Calculated properties

compound, space group, case, theory, remark, surface energy per unit area [J m⁻²], experiment
nickel (Ni), -, "(110) surface plane, film 3.7 angstroms in thickness", EAM (force field), -, 1.7, Ni (Fm-3m): mean surface energy 2.28 J/m²
ordered InP0.5Sb0.5(11-20), "R3m, no. 160", film 4.4 angstroms in thickness, SevenNet-0 (machine-learned potential), -, 0.3, -
PdNi2(10-10), "P-3m1, no. 164", film 6.9 angstroms in thickness, r2SCAN, doubtful: it includes the strain energy of another functional's geometry, 2.0, -
ordered NiGe0.5Si0.5(010), "Pmc21, no. 26", film 5.6 angstroms in thickness, PBEsol, -, 2.2, -
Mg3SSeTe(100), "Imm2, no. 44", film 10.7 angstroms in thickness, r2SCAN, doubtful: it includes the strain energy of another functional's geometry, 0.5, -
hexagonal zinc telluride(10-10), "P63mc, no. 186", film 14.8 angstroms in thickness, MACE-MPA-0+D3(BJ) (machine-learned potential), -, 0.4, "ZnTe (F-43m): surface energy 0.56 J/m² ((110) face, fracture energy, fracture experiments)"
HfTiN(010), "Cmmm, no. 65", film 3.8 angstroms in thickness, PET-OMAD-S (machine-learned potential), -, 2.4, -
AlTaO4, Pbcn, "(010) surface, 16.9 Å film", r2SCAN, -, 1.5, -